Calculated properties

* OH⁺ + WCl + 2e⁻ fragmentation channel of gas-phase WCl(OH) under electron impact: ωB97M-V//ωB97X-D3(BJ) (remark: not checked against measurements; a ground state's spin is unsure) 0 K thermochemical limit for the reaction 18.26 eV
* gas-phase dissociative ionization e⁻ + GeH2(py) → GeH(py) + H⁺ + 2 e⁻, py: pyridine: B2GP-PLYP-D3(BJ)//ωB97X-D3(BJ) (remark: not checked against measurements) 0 K thermochemical limit for the reaction 16.43 eV
* reaction BiI3(g) + e⁻ → BiI2(g) + I⁻(g): B2GP-PLYP-D3(BJ)//ωB97X-D3(BJ) (remark: not checked against measurements) 0 K thermochemical limit for the reaction -0.94 eV
* gas-phase dissociative ionization e⁻ + BCl2(NEt2) → BCl(NEt2)⁺ + Cl + 2 e⁻: ωB97M-V//ωB97X-D3(BJ) (remark: not checked against measurements) 0 K thermochemical limit for the reaction 11.25 eV
* gas-phase ion-pair formation e⁻ + BMe(OEt) → B(OEt)⁺ + CH3⁻ + e⁻: r²SCAN-D4//ωB97X-D3(BJ) (remark: not checked against measurements) 0 K thermochemical limit for the reaction 11.13 eV
* production of OAc⁻ plus Al(OAc) by dissociative attachment of a free electron to vapor-phase Al(OAc)2: PBE0-D3(BJ)//ωB97X-D3(BJ) (remark: not checked against measurements) 0 K thermochemical limit for the reaction 0.79 eV
* dissociative ionization of gaseous Nb(SH)3 to Nb(SH)2⁺ + SH + 2e⁻ by electron impact: B2GP-PLYP-D3(BJ)//ωB97X-D3(BJ) (remark: not checked against measurements; the neutral has a lower form) 0 K thermochemical limit for the reaction 10.80 eV
* appearance of H⁺ from gaseous MoH2Cl4 under electron impact (co-products: MoHCl4 + 2 e⁻): PBE0-D3(BJ)//ωB97X-D3(BJ) (remark: not checked against measurements; the neutral has a lower form) 0 K thermochemical limit for the reaction 15.04 eV
* gas-phase ion-pair formation e⁻ + WOF4(OMe2) → WF4(OMe2)⁺ + O⁻ + e⁻: B2GP-PLYP-D3(BJ)//ωB97X-D3(BJ) (remark: not checked against measurements) 0 K thermochemical limit for the reaction 13.38 eV
* gas-phase dissociative ionization e⁻ + ZrCl2(NMe2) → ZrCl2⁺ + NMe2 + 2 e⁻: r²SCAN-D4//ωB97X-D3(BJ) (remark: not checked against measurements) 0 K thermochemical limit for the reaction 11.16 eV
* Cl-atom loss on electron ionization of gaseous TaHCl4 (products: TaHCl3⁺ + Cl + 2 e⁻): ωB97M-V//ωB97X-D3(BJ) (remark: not checked against measurements) 0 K thermochemical limit for the reaction 11.31 eV
* gas-phase dissociative electron attachment e⁻ + Ta(NtBu)(NMe2)3 → Ta(NMe2)3 + NtBu⁻: r²SCAN-D4//ωB97X-D3(BJ) (remark: not checked against measurements) 0 K thermochemical limit for the reaction 5.80 eV
* dissociative electron ionisation of an isolated MgI molecule into Mg⁺, neutral I and 2 outgoing electrons: r²SCAN-D4//ωB97X-D3(BJ) (remark: not checked against measurements) 0 K thermochemical limit for the reaction 9.60 eV
* the gas-phase ion-pair formation e⁻ + GeCpMe3 → GeCpMe2⁺ + CH3⁻ + e⁻: ωB97M-V//ωB97X-D3(BJ) (remark: not checked against measurements) 0 K thermochemical limit for the reaction 9.09 eV
* the gas-phase dissociative ionization e⁻ + MoCl4(OtBu) → MoCl3(OtBu) + Cl⁺ + 2 e⁻: r²SCAN-D4//ωB97X-D3(BJ) (remark: not checked against measurements) 0 K thermochemical limit for the reaction 15.63 eV
* gas-phase dissociative electron attachment e⁻ + Ga(OEt) → Ga⁻ + OEt: r²SCAN-D4//ωB97X-D3(BJ) (remark: not checked against measurements; an atom's spin-orbit lowering may be too small; a structure keeps a stray imaginary mode) 0 K thermochemical limit for the reaction 3.50 eV
* gas-phase ion-pair formation e⁻ + ZrCp(NH2)2 → Zr(NH2)2⁺ + Cp⁻ + e⁻: r²SCAN-D4//ωB97X-D3(BJ) (remark: not checked against measurements) 0 K thermochemical limit for the reaction 8.66 eV
* H-loss channel forming Sn(OH)2⁻ in DEA to gaseous SnH(OH)2: CCSD(T)//ωB97X-D3(BJ) (remark: not checked against measurements) 0 K thermochemical limit for the reaction 0.34 eV
* gas-phase dissociative electron attachment e⁻ + LiMe → Li⁻ + CH3: PBE0-D3(BJ)//ωB97X-D3(BJ) (remark: not checked against measurements) 0 K thermochemical limit for the reaction 1.35 eV
* gas-phase dissociative ionization e⁻ + PH(OMe) → P(OMe)⁺ + H + 2 e⁻: r²SCAN-D4//ωB97X-D3(BJ) (remark: not checked against measurements) 0 K thermochemical limit for the reaction 11.11 eV
* gas-phase dissociative electron attachment e⁻ + Ge(CH2Ph)Cl3 → Ge(CH2Ph)Cl2⁻ + Cl: r²SCAN-D4//ωB97X-D3(BJ) (remark: not checked against measurements) 0 K thermochemical limit for the reaction 0.89 eV
* the gas-phase ion-pair formation e⁻ + Co(MeCp)(CO) → Co(CO)⁺ + MeCp⁻ + e⁻: ωB97M-V//ωB97X-D3(BJ) (remark: not checked against measurements) 0 K thermochemical limit for the reaction 8.75 eV
* gas-phase dissociative ionization e⁻ + Ge(OEt)2 → Ge(OEt) + OEt⁺ (rearranged) + 2 e⁻: ωB97M-V//ωB97X-D3(BJ) (remark: not checked against measurements) 0 K thermochemical limit for the reaction 10.16 eV
* dipolar dissociation (DD) channel e⁻ + HCNH → H⁻ + [HCN]⁺ + e⁻ (gas phase), parent molecule: iminomethyl radical: r²SCAN-D4//ωB97X-D3(BJ) (remark: not checked against measurements) 0 K thermochemical limit for the reaction 13.70 eV